Computed values

compound; symmetry; experiment; theory; result
Zn2SiO4-III; -; Zn2SiO4 (willemite, R-3): density = 4.04 g/cm³ (specific gravity of natural mineral); r2SCAN; "calculated density 4.27 g cm⁻³; energy above the convex hull of competing phases 14 meV/atom; cohesive energy 4.96 eV atom⁻¹"
NaV4O8; Cm; -; r2SCAN; "largest site-resolved magnetic moment 1.19 μ_B; magnetization 0.41 T; energy advantage of parallel spin alignment over the best alternative arrangement 6 meV per magnetic atom"